Simulation summary

We ran DFT (PBE) on CeTi3N5 [Cmcm] and found that its net magnetic moment μ is 0.00 μB/atom.
We ran DFT (PBE) on AgBiMn2O6 [Imma] and found that its V/N is 12.1 Å^3/atom.
When Na2CdSe2 [P-4m2] is calculated with r²SCAN+rVV10, the V/N is 26.4 Å^3/atom.
When P4N2H4S4 [P1] is calculated with r²SCAN+D4, the density ρ is 1.96 g/cm^3 and the energy relative to competing phases is 73 meV/atom.